Calculated properties

| crystal | symmetry | case | theory | shortest B-N distance (among the unstrained crystal's neighbours, at the highest stress) [Å] | longest B-N distance (among the unstrained crystal's neighbours, at the highest stress) [Å] |
|---|---|---|---|---|---|
| BN (boron nitride) | P63/mmc, No. 194 | layered hexagonal form, shear on (0001) in [2-1-10], remaining stress components zero | r2SCAN+rVV10 | 1.44 | 1.44 |